According to r2SCAN meta-GGA, CoNi4GeTe2 (R-3m) has an energy gain ΔE of the spin-spiral (SS) state vs. the lowest collinear state of 0.0 meV per magnetic atom, a spin-spiral rotation angle per unit length of 0 ° per nm and a deviation from collinearity of the nearest mutually rotated spins in the spin spiral of 0.00 degrees. At the HSE06 hybrid DFT level, MgSO4·4H2O (P1) shows a calculated band gap of 7.28 eV. At the r2SCAN meta-GGA level, CuGaCl4 (I-4) shows a magnetization M of 0.00 μB per atom. At the r2SCAN+rVV10 level, ScVMoO7 (R3m) shows a crystallographic density D_x of 3.66 g cm⁻³, a decomposition energy (negative if stable) of 82 meV atom⁻¹ and a cohesive energy E_c of 6.17 eV per atom.